| crystal | space group | case | method | remark | result |
|---|---|---|---|---|---|
| LiSn3BiTe5 | - | (11-20) film, about 9 Å thick (on the ordered crystal's own axes), with Ge for the outermost Sn | r²SCAN | - | calculated energy band gap 0.6 eV |
| Sc<sub>8</sub>Si<sub>4</sub>CN | Cmmm | - | r²SCAN | - | avg. distance from C to its 6 NNs 2.210 Å |
| Au<sub>7</sub>In<sub>6</sub>Sn<sub>2</sub> | R3 | Sb dopant on a Sn site (SbSn) (10-fold site), 1 in every 4 substituted | r²SCAN | - | lattice parameter a 7.886 Å; unit-cell parameter c 19.51 Å; ⟨d⟩ from the doped site to its 10 NNs 3.286 Å; ΔV/V (per-atom volumes) -0.694 % |
| Ba<sub>2</sub>Ag | I4/mmm | (110) face, 11.5 Å thick layer | r²SCAN | - | average DOS within approximately ±0.2 eV of the Fermi level 1.116 states/eV per atom |
| Na<sub>2</sub>TlSbI<sub>6</sub> | R3 | neutral I monovacancy (VI) (site 2 of 2), 30-atom supercell | GGA-PBEsol | - | calculated E<sub>LUMO</sub> − E<sub>HOMO</sub> 0.530 eV |
| MnNi<sub>14</sub>Sn | P4/mmm | neutral O interstitial (O<sub>i</sub>), 32-atom simulation cell, with respect to the elemental phases | r²SCAN | doubtful | formation energy 0.7 eV |
| Zn<sub>2</sub>PN<sub>3</sub> | Cmc2<sub>1</sub> | As dopant on a P site (AsP), 1 in every 6 substituted | r²SCAN | - | lattice parameter a 9.373 Å; unit-cell edge length b 5.467 Å; unit-cell parameter c 4.970 Å; ⟨d⟩ from the doped site to its 4 NNs 1.792 Å; ΔV/V (per-atom volumes) 1.628 % |
| Ga<sub>3</sub>Al<sub>3</sub>As<sub>4</sub>Sb<sub>2</sub> | P3m1 | neutral Ga antisite on the Al site (GaAl) (site 3 of 3), 48-atom supercell | GGA-PBEsol | - | mean radial shift ⟨Δr⟩ of the defect's first neighbours (negative if inward) -0.008 Å; displacement d<sub>max</sub> of the most displaced host atom 0.028 Å |
| Zr3RuRh2 | P4/mmm | neutral Rh-on-Ru antisite, 24-atom cell | r²SCAN | - | average DOS within approximately ±0.4 eV of the Fermi level 0.806 states/eV per atom |
| rubidium hydrosulfide | P2<sub>1</sub>/m | (010) face, 5.0 Å thick layer | GW (G0W0 from r2SCAN) | doubtful | calculated smallest direct gap 6.324 eV |
| GeRhTe<sub>3</sub> | R-3 | - | rMS-RPBEl | doubtful: it includes the strain energy of another functional's geometry | formation energy from the elements -0.3 eV/atom |
| NbTi<sub>3</sub>O<sub>8</sub> | Pmm2 | Cl dopant on an O site (ClO) (site 2 of 6), 1 in every 16 substituted | TM | doubtful: it includes the strain energy of another functional's geometry | substitution energy E<sub>sub</sub> 2.5 eV |
| MgZnSe<sub>2</sub> | Pmc2<sub>1</sub> | (010) face, 14.2 Å thick layer | WC | - | electron affinity χ 3.9 eV |
| WPt<sub>6</sub>Ag | P4/mmm | Li dopant on an Ag site (LiAg), 1 in every 4 substituted | r2SCAN+SOC | - | average DOS within approximately ±0.4 eV of the Fermi level 0.631 states/eV per atom |
| Mg<sub>2</sub>SSe | Pmmn | (100) face, 5.6 Å thick layer | HSE06@PBE | - | calculated energy band gap 1.4 eV |
| Ba<sub>3</sub>SrMg<sub>4</sub> | P4/mmm | neutral Ba antisite on the Mg site (BaMg) (14-fold site), 32-atom simulation cell, with respect to the elemental phases | GGA-PBEsol | - | formation energy 0.6 eV |
| orthorhombic CaMoO<sub>3</sub> | - | Ta dopant on a Mo site (TaMo), 1 in every 8 substituted | r²SCAN | - | average DOS within approximately ±0.4 eV of the Fermi level 0.463 states/eV per atom |
| WFe<sub>3</sub> | Pm-3m | - | DFT-LDA | - | net magnetization 0.0 μB/atom |
| ScAuGa | P-62m | Zn dopant on a Ga site (ZnGa), 11.1% Zn substitution | r²SCAN | - | lattice parameter a 7.325 Å; unit-cell parameter c 3.512 Å; ⟨d⟩ from the doped site to its 4 NNs 2.680 Å; ΔV/V (per-atom volumes) -0.295 % |
| orthorhombic Pt<sub>3</sub>Si | - | - | HSEsol | - | average DOS within approximately ±0.4 eV of the Fermi level 0.208 states/eV per atom |
| La2AgIn3 | P3m1 | - | r²SCAN | - | average DOS within approximately ±0.2 eV of the Fermi level 0.162 states/eV per atom |
| Ba<sub>2</sub>Cd<sub>2</sub>As<sub>3</sub> | C2/m | Cu dopant on a Cd site (CuCd) (site 2 of 2), 1 in every 12 substituted | BLYP+D3 | doubtful: it includes the strain energy of another functional's geometry | substitution energy E<sub>sub</sub> 1.0 eV |
| CoNi<sub>3</sub>Cu<sub>2</sub>Al<sub>6</sub> | Amm2 | - | MS-PBEl | - | average DOS within approximately ±0.4 eV of the Fermi level 0.376 states/eV per atom |
| Ag<sub>3</sub>Te<sub>2</sub> | P-42<sub>1</sub>m | - | HSE | - | average DOS within approximately ±0.2 eV of the Fermi level 0.684 states/eV per atom |
| VNi5As | P4/mmm | - | DFT-LDA | - | average DOS within approximately ±0.4 eV of the Fermi level 0.958 states/eV per atom; spin polarization near the Fermi level 5.72 %; maximum site-projected spin moment 0.213 μ_B |
| CuTiO3 | P-1 | P substituting for O (site 3 of 3), 1 in 18 | N12 | - | net magnetic moment of the simulation cell (spin only) 1 μ_B; maximum site-projected spin moment 0.285 μ_B |
| Pd<sub>2</sub>AuIn | P4/mmm | neutral H interstitial (H<sub>i</sub>), 32-atom supercell | GGA-PBEsol | - | average DOS within approximately ±0.4 eV of the Fermi level 0.194 states/eV per atom |
| Ba<sub>4</sub>SbI<sub>5</sub> | C2/m | (100) face, 10.1 Å thick layer | GGA-PBEsol | - | surface energy per unit area 0.1 J m-2 |
| Ta4NiP | P4/mcc | - | HSE | doubtful: it includes the strain energy of another functional's geometry | formation energy from the elements -0.5 eV/atom |
| InAl<sub>4</sub>P<sub>2</sub>As<sub>3</sub> | I-4m2 | Ti dopant on an In site (TiIn), 1 in every 5 substituted | evGW0@r2SCAN | - | calculated E<sub>LUMO</sub> − E<sub>HOMO</sub> 0.553 eV |
| Cu3BiS4 | Pmn21 | Sb substituting for Bi, 1 in 4 | HSE | - | average DOS within approximately ±0.4 eV of the Fermi level 0.404 states/eV per atom |
| ZrPdAg | I4mm | - | TASK | - | average DOS within approximately ±0.2 eV of the Fermi level 0.377 states/eV per atom; avg. Fermi velocity v<sub>F</sub> 5.511 10⁵ m/s |